compound & functional & remark & electron injection barrier [eV] & hole injection barrier [eV] & lab value \\
\hline
platinum silicide on zinc sulfide (110) & r2SCAN with HSE06 band edges & this method failed a lab check: a barrier's change between two contacts on one III–V crystal; this method failed a lab check: a barrier's change between two nitrides or other such compounds on Si or Ge & 1.71 & 1.64 & - \\
lead(111)/cubic hafnium oxide (111) Schottky contact & r2SCAN+rVV10 with HSE06 band edges & this method failed a lab check: a barrier's change between two metals on one substrate & 0.999 & 4.43 & - \\
1L-GeS/copper(110) & r2SCAN+rVV10 with HSE06 band edges & the sheet didn't stay whole; this method failed a lab check: a barrier's change between two contacts, against spectra & 1.28 & 1.12 & - \\
molybdenum disilicide (001)/Ba₅Sb₄(001) Schottky contact & r2SCAN+rVV10 with HSE06 band edges & this method failed a lab check: a barrier's change between two metals on one substrate & 0.482 & 0.232 & - \\
Cmcm Pd3Te2(010) on F-43m BP(110) & r2SCAN+rVV10 with HSE06 band edges & this method failed a lab check: a barrier's change between two metals on one substrate & 1.35 & 0.605 & - \\
copper(110)/indium monoselenide (0001) (P6̄m2) Schottky contact, lattice match 2 & r2SCAN+rVV10 with HSE06 band edges & this method failed a lab check: a barrier's change between two metals on one substrate & -0.232 & 1.33 & - \\
LaMg(100)/titanium dioxide (100) (P4₂/mnm) Schottky contact & r2SCAN+rVV10 with HSE06 band edges & this method failed a lab check: a barrier's change between two metals on one substrate & 0.463 & 2.91 & - \\
1L-ZrS₂/thallium(0001) & r2SCAN+rVV10 with HSE06 band edges & this method failed a lab check: a barrier's change between two contacts, against spectra & 0.278 & 1.71 & - \\
terbium(101̄0)/Ba₃In₂O₆(001) Schottky contact & r2SCAN+rVV10 with HSE06 band edges & this method failed a lab check: a barrier's change between two metals on one substrate; 4f levels left out & -0.550 & 2.67 & - \\
calcium(100)/CuPN₂(101) Schottky contact & r2SCAN+rVV10 with HSE06 band edges & this method failed a lab check: a barrier's change between two metals on one substrate & 1.67 & 1.62 & - \\
NiSi2 on InAlAs2(110) & r2SCAN with HSE06 band edges & this method failed a lab check: a barrier's change between two contacts on one III–V crystal; this method failed a lab check: a barrier's change between two nitrides or other such compounds on Si or Ge & 0.606 & 0.754 & - \\
discandium carbide (0001)/monoclinic alumina(100) Schottky contact & r2SCAN+rVV10 with HSE06 band edges & this method failed a lab check: a barrier's change between two metals on one substrate & 1.29 & 5.35 & - \\
Ti₂InN(0001)/lanthanum tantalate (100) Schottky contact, lattice match 3 & r2SCAN+rVV10 with HSE06 band edges & this method failed a lab check: a barrier's change between two metals on one substrate & 0.111 & 4.89 & - \\
cobalt disilicide (110)/SiGe(110) Schottky contact & r2SCAN+rVV10 with HSE06 band edges & this method failed a lab check: a barrier's change between two metals on one substrate & 0.691 & 0.317 & - \\
zinc(0001)/lithium telluride (111) Schottky contact & r2SCAN+rVV10 with HSE06 band edges & this method failed a lab check: a barrier's change between two metals on one substrate & 1.44 & 1.48 & - \\
nickel disilicide (110)/Mg₃Nb₆O₁₁(112̄0) Schottky contact & r2SCAN+rVV10 with HSE06 band edges & this method failed a lab check: a barrier's change between two metals on one substrate & 0.508 & 0.673 & - \\
lead(110)/ZrGeTe₄(010) Schottky contact & r2SCAN+rVV10 with HSE06 band edges & this method failed a lab check: a barrier's change between two metals on one substrate & 0.315 & 0.323 & - \\
yttrium monosilicide (010)/aluminum tantalate (010) Schottky contact, lattice match 2 & r2SCAN+rVV10 with HSE06 band edges & this method failed a lab check: a barrier's change between two metals on one substrate & 0.262 & 4.72 & - \\
barium on AlGaSb₂(110) & r2SCAN with HSE06 band edges & this method failed a lab check: a barrier's change between two contacts on one III–V crystal; this method failed a lab check: a barrier's change between two nitrides or other such compounds on Si or Ge & 0.266 & 0.581 & - \\
tungsten on germanium(110) & r2SCAN with HSE06 band edges & - & 0.488 & 0.165 & W on Ge: Schottky barrier for electrons = 0.48 eV (300 K, n-type) \\
Ga on BP(110) & r2SCAN with HSE06 band edges & this method failed a lab check: a barrier's change between two contacts on one III–V crystal; this method failed a lab check: a barrier's change between two nitrides or other such compounds on Si or Ge & 1.46 & 0.490 & - \\
tantalum(111)/lanthanum oxysulfide (0001) Schottky contact & r2SCAN+rVV10 with HSE06 band edges & this method failed a lab check: a barrier's change between two metals on one substrate & 0.838 & 3.25 & - \\
Ta₂Se₃(101̄)/AgCd₂GaS₄(100) Schottky contact & r2SCAN+rVV10 with HSE06 band edges & this method failed a lab check: a barrier's change between two metals on one substrate & 0.544 & 1.68 & - \\
I41/amd Mo2N(001) on F-43m BeS(100) & r2SCAN+rVV10 with HSE06 band edges & this method failed a lab check: a barrier's change between two metals on one substrate & 1.66 & 2.41 & - \\